{"formula": "HfZrAuC (hafnium zirconium gold carbide)", "sg": "#160", "xc": "r²SCAN", "reflectance (450 nm) [%]": 43, "reflectance (550 nm) [%]": 43, "reflectance (633 nm) [%]": 51, "reflectance (650 nm) [%]": 53}
{"formula": "K2SbF5 (potassium pentafluoroantimonate(III))", "sg": "#14", "xc": "r²SCAN", "hole mass (along b) [m_e]": 4.3, "hole mass (at 9° from the normal to the bc plane) [m_e]": 12, "hole mass (at 9° from c) [m_e]": 31}
{"formula": "Li2BaCl4 (lithium barium chloride)", "sg": "#122", "xc": "r2SCAN+rVV10", "electrons per atom (filled shells, Ba 5p)": 6.0, "band centre from the valence band top (filled shells, Ba 5p) [eV]": -10.30, "electrons per atom (filled shells, Cl 3p)": 5.8, "band centre from the valence band top (filled shells, Cl 3p) [eV]": -1.09}
{"formula": "Fe-Pd-Cu compound FePd4Cu", "sg": "#65", "xc": "r²SCAN", "shear modulus [GPa]": 61.5, "Young's modulus [GPa]": 165, "Poisson ratio": 0.35, "density [g/cm³]": 10.8, "hydrostatic bulk modulus [GPa]": 179, "universal anisotropy index": 1.3}
{"formula": "La-Ni-Sn compound La4Ni3Sn", "sg": "#25", "xc": "r²SCAN", "interband ε2 (0.5 eV)": 59, "interband ε2 (0.75 eV)": 46, "interband ε2 (1 eV)": 31, "interband ε2 (1.25 eV)": 24, "interband ε2 (1.5 eV)": 23, "interband ε2 (2 eV)": 20}
{"formula": "CaAg2Ge2 (calcium silver germanide)", "sg": "#129", "xc": "r²SCAN", "permittivity at 633 nm (ε1)": -8.3, "permittivity at 633 nm (ε2)": 6.8}
{"formula": "Zr-Fe-Al compound Zr3Fe8Al", "sg": "#156", "xc": "r²SCAN", "plasma frequency [eV]": 2.22, "rms Fermi velocity [×10⁵ m/s]": 2.51, "resistivity times mean free path [×10⁻¹⁶ Ω m²]": 28.3, "lowest plasma frequency [eV]": 2.14, "highest plasma frequency [eV]": 2.26, "resistivity times mean free path along best axis [×10⁻¹⁶ Ω m²]": 27.7}
{"formula": "Y4GeSb2Se", "sg": "#10", "xc": "r2SCAN+rVV10", "colour CIELAB (L*)": 67, "colour CIELAB (a*)": 0.00, "colour CIELAB (b*)": 4, "colour CIELAB (C*)": 4}
{"formula": "Ti5Ga2Ge (titanium gallium germanide)", "sg": "#140", "xc": "r²SCAN", "formation energy [eV/atom]": -0.53}
{"formula": "NaLiPb2Br6", "sg": "R3", "xc": "r2SCAN+rVV10", "electron density of states mass [m_e]": 6.4, "effective density of conduction states at 300 K [per cm³]": 4.1e+20, "distance to the next conduction band [eV]": 0.06, "hole mass [m_e]": 1.3, "hole density of states mass [m_e]": 1.3, "effective density of valence states at 300 K [per cm³]": 3.9e+19}
{"formula": "CaAg6O8 (calcium silver oxide)", "sg": "#225", "xc": "r²SCAN", "field gradient Vzz (Ag) [×10²¹ V/m²]": 10.7, "field gradient's asymmetry (Ag)": 0.12, "field gradient Vzz (Ca) [×10²¹ V/m²]": 0.00, "field gradient Vzz (O) [×10²¹ V/m²]": -14.6, "field gradient's asymmetry (O)": 0.00, "quadrupole coupling size (O) [MHz]": 9.05}
{"formula": "Ca-Mg-Ag compound Ca2Mg3Ag2", "sg": "#12", "xc": "r²SCAN", "bulk modulus [GPa]": 41}
{"formula": "Y4Ni2GaGe4 (yttrium nickel gallium germanide)", "sg": "#12", "xc": "r²SCAN", "unscreened plasma energy of free electrons [eV]": 2.62, "least unscreened plasma energy over polarisations [eV]": 2.07, "lowest plasmon [eV]": 15.52, "sunlight absorbed by an opaque piece [%]": 47, "daylight through a 10 nm film [%]": 24, "width of hyperbolic range [eV]": 0.00}
{"formula": "KNiPaTe3 (potassium nickel protactinium telluride)", "sg": "#11", "xc": "HSE06", "sizes of the largest moments within atomic spheres (Ni) [μB]": 0.88, "sizes of the largest moments within atomic spheres (Pa) [μB]": 0.73}
{"formula": "HoZn2", "sg": "Imma", "xc": "r²SCAN", "width of hyperbolic range [eV]": 0.00, "mean interband ε2 from 800 to 2500 nm": 39}
{"formula": "Tb2FeSi2 (terbium iron silicide)", "sg": "#12", "xc": "r²SCAN", "plasma frequency [eV]": 1.18, "rms Fermi velocity [×10⁵ m/s]": 1.59, "resistivity times mean free path [×10⁻¹⁶ Ω m²]": 61.3, "lowest plasma frequency [eV]": 1.07, "highest plasma frequency [eV]": 1.32, "resistivity times mean free path along best axis [×10⁻¹⁶ Ω m²]": 49.0}
{"formula": "Pd2TiSb", "sg": "P4/mmm", "xc": "r²SCAN", "field gradient Vzz (Pd) [×10²¹ V/m²]": 2.61, "field gradient's asymmetry (Pd)": 0.21, "quadrupole coupling size (Pd) [MHz]": 41.7, "highest NQR line (Pd) [MHz]": 12.4, "field gradient Vzz (Ti) [×10²¹ V/m²]": -1.37, "field gradient's asymmetry (Ti)": 0.00}
{"formula": "Y-Cu-Ga compound Y2CuGa", "sg": "#225", "xc": "r²SCAN", "states at the Fermi level [per eV per atom]": 0.57}
{"formula": "La-Ac-Sn compound LaAcSn6", "sg": "#123", "xc": "r²SCAN", "interband ε2 (0.5 eV)": 87, "interband ε2 (0.75 eV)": 41, "interband ε2 (1 eV)": 44, "interband ε2 (1.25 eV)": 37, "interband ε2 (1.5 eV)": 30, "interband ε2 (2 eV)": 19}
{"formula": "Nb-Fe-Pd compound NbFePd4", "sg": "#65", "xc": "r²SCAN", "bulk modulus [GPa]": 180}
{"formula": "Sr3In2As4 (strontium indium arsenide)", "sg": "#12", "xc": "r2SCAN+rVV10", "electron mass (along b) [m_e]": 0.13, "electron mass (at 17° from a) [m_e]": 0.95, "electron mass (at 17° from the normal to the ab plane) [m_e]": 2.5}
{"formula": "AlVO4 (aluminium vanadate)", "sg": "#13", "xc": "r²SCAN", "distance to the next valence band [eV]": 0.14}
{"formula": "C2H8N2S2Zn2", "sg": "#61", "xc": "r2SCAN+rVV10", "hole mass (along c) [m_e]": 1.4, "hole mass (along a) [m_e]": 1.6, "hole mass (along b) [m_e]": 19}
{"formula": "ZnSnP4O12", "sg": "#15", "xc": "r²SCAN", "mean Bader charge (Zn) [e]": 1.49, "mean Bader charge (Sn) [e]": 1.64, "mean Bader charge (P) [e]": 3.87, "mean Bader charge (O) [e]": -1.55}